Computed values

- HfSiO4 (Cmmm), +1.2% biaxial strain in the (001) plane: PET-MAD-S 1.6 (machine-learned potential) energy relative to the unstrained cell 4.426 meV/atom, mean in-plane stress, positive in tension 5.700 GPa
- ZrBr4 (P2/c, #13), -1.5% isotropic strain within the (001) plane: PET-OMat-S+D3(BJ) (machine-learned potential) energy relative to the unstrained cell 0.966 meV/atom, mean in-plane stress, positive in tension -0.337 GPa
- HfSi5C6 (P3m1): DFT-PBEsol density 4.840 g/cm³, mean distance to the nearest neighbour 1.911 Å, lattice constant a 3.141 Å, lattice constant c 15.70 Å, mean distance from the Hf site to its 4 nearest neighbours 2.099 Å
- TiZr2O6 (Immm), at 3 GPa: rigid-ion Morse (force field) lowest optical phonon at the zone centre (negative if imaginary) 26.13 cm⁻¹
- hcp Zr: SevenNet-0 (machine-learned potential) lowest optical phonon at the zone centre (negative if imaginary) 57.45 cm⁻¹
- ordered Sn0.125Ge0.125Si0.75 (R3m, #160): DFT-r2SCAN elastic constant C33 177.2 GPa, elastic constant C44 53.80 GPa, Poisson's ratio (Hill average) 0.218, Vickers hardness (empirical estimate) 8.878 GPa, longitudinal speed of sound in a polycrystal 6.925 km/s, transverse speed of sound in a polycrystal 4.161 km/s
- GeSe, two-dimensional (2D) nanosheet: DFT-PBEsol ionization potential 4.62 eV
- Al2InF9 (P4/mmm, #123), pressure: 1.5 GPa: DFT-PBEsol computed band gap 4.60 eV
- VW4Si10 (I4/mmm), at 6 GPa: DFT (LDA) density of states within about 0.4 eV of the Fermi level 0.208 states/eV per atom
- GaZr2S3 (P-3m1, #164), pressure: 0.5 GPa: r2SCAN+rVV10 density of states within about 0.2 eV of the Fermi level 0.273 states/eV per atom
- GaW4S8 (F-43m, #216): PET-MAD-S 1.6 (machine-learned potential) volume 17.7 Å³/atom
- BaZrTi2O7 (Imma): DFT-r2SCAN lattice constant a 6.930 Å, lattice constant b 7.389 Å, lattice constant c 10.61 Å, density 5.333 g/cm³, mean distance to the nearest neighbour 2.018 Å
- Tl3ClBr2 (P-6m2, #187), +2.4% isotropic strain within the (0001) plane: rSCAN electron effective mass 0.30 m_e
- Co2Pt3PdSi3 (Amm2), +2.25% uniaxial strain along [100], other dimensions held: DFT-PBEsol mean distance to the nearest neighbour 2.385 Å, shortest distance from Pd to its first shell of neighbours 2.361 Å, longest distance from Pd to its first shell of neighbours 2.398 Å
- Cu3CSe (Pmmm, #47), under uniaxial strain of +1.5% in the [100] direction, other dimensions fixed: PBE+D3(BJ) density of states within about 0.2 eV of the Fermi level 0.779 states/eV per atom
- GaPb2SbO6 (P4/mmm, #123): MACE-MPA-0 (machine-learned potential) lowest optical phonon at the zone centre (negative if imaginary) -66.08 cm⁻¹